formula & symmetry & functional & result \\
\hline
Sc2InTe & P63/mmc, no. 194 & r2SCAN meta-GGA & volume 25.5 Å³/atom \\
Sc3GeS2 & Immm & r2SCAN meta-GGA & phonon-limited resistivity at 300 K along the most conductive direction (r2SCAN, with any spin-orbit correction) 16.96 micro-ohm cm \\
yttrium carbodiimide(01-12) slab & R-3c, no. 167 & r2SCAN meta-GGA & ionization potential 6.18 eV \\
triclinic CaSi2O5 & - & a fit to the RPA's screening (on r²SCAN's bands) & inverse screening length μ 1.49 Å⁻¹ \\
TiW3P4 & Pm & r2SCAN meta-GGA & bulk modulus K 189 GPa \\
Sc3TiN4 & Cmmm, no. 65 & r²SCAN, for the best-conducting or the mean polarisation & lowest plasmon resonance energy (max-conductivity or avg. polarization) 1.57 eV \\
MgZr8 & C2/m, no. 12 & r2SCAN meta-GGA & volume 23.2 Å³/atom \\
tungsten disulfide & R3m, no. 160 & a model fitted to full electron-phonon transport (PBEsol, on bands fitted to HSE06's) & p-type PF_max (averaged over directions, model fitted to full electron-phonon matrix elements) 43 μW/(cm K²) \\
NaNdO2 & I41/amd, no. 141 & full matrix elements in PBEsol, on HSE06's bands & full-matrix-element electron mobility 86 cm² V⁻¹ s⁻¹ \\
Ba2MnSe3 & Pnma, no. 62 & time-dependent r²SCAN & energy of the dominant peak in the electron energy-loss spectrum from time-dependent DFT 23.7 eV \\
Na2NdP5O15(010) slab & Cc, no. 9 & r2SCAN meta-GGA & surface energy 0.79 J m⁻² \\
Nd3Lu & Pm-3m, no. 221 & isotropic Eliashberg theory in r²SCAN & isotropic Eliashberg Tc (r2SCAN) 4.0 K \\